DFT results

Within r2SCAN with HSE06 band edges, a Pr atom occupying an Ag lattice site in cubic AgIn$_{5}$S$_{8}$ (remark: further charges may be stable; 4f levels left out) is found to have a (2+/+) level relative to the valence band maximum of 0.90 eV, a (2+/+) level's depth below the conduction band minimum of 0.05 eV, a (+/0) level relative to the valence band maximum of 0.94 eV and a (+/0) level's depth below the conduction band minimum of 0.01 eV.

YTa$_{6}$C$_{3}$S$_{6}$ (001) in C2/m, no. 12 (terminated by a half-occupied layer of Y over 3 S) was studied in r²SCAN, where its tensile surface stress τ averaged over in-plane directions equals 0.6 N/m.

Within r²SCAN, Sr$_{2}$Ca$_{2}$P$_{2}$O (001) in I4/mmm, no. 139 (terminated by Sr over P) is found to have an outward shift δz of outer Sr atoms with respect to mid-slab of -0.06 angstrom.

Within r²SCAN, 6H-zinc selenide (10$\bar{1}$0) in P6$_{3}$mc, no. 186 (terminated by a half-occupied layer of ZnSe over ZnSe) is found to have an occupied surface-state energy relative to the VBM of 0.82 eV, a surface LUMO depth below the bulk conduction band minimum of 0.19 eV and a tensile surface stress τ averaged over in-plane directions of -0.1 N/m.

Within r²SCAN, a (10$\bar{1}$) slab of calcium peroxide (CaO$_{2}$) in C2/c, no. 15 (terminated by O over Ca) is found to have a tensile surface stress τ averaged over in-plane directions of 1.5 N/m.

Interstitial Ge in LiCa$_{7}$Ge$_{3}$H$_{3}$ in Pnma, no. 62 was studied in HSE06, where its (2+/+) level relative to the valence band maximum equals 0.09 eV and its (2+/+) level's depth below the conduction band minimum equals 1.15 eV.

A Ti monovacancy in Lu$_{2}$Ti$_{4}$O$_{11}$ in C2/c, no. 15 (site 8f at 0.03 0.48 0.4, in the growth that favours it most) was studied in r2SCAN with HSE06 band edges, where its charge-state -4 formation energy (E$_{F}$ at the VB maximum) equals 13.85 eV.

Within r2SCAN with HSE06 band edges, a Si atom occupying an As lattice site in PbAs$_{2}$O$_{6}$ in P$\bar{3}$1m, no. 162 (remark: further charges may be stable) is found to have an unpaired-electron count n$_{unp}$ at a net charge of 0 of 1 and an unpaired-electron count n$_{unp}$ at a net charge of -1 of 0.00.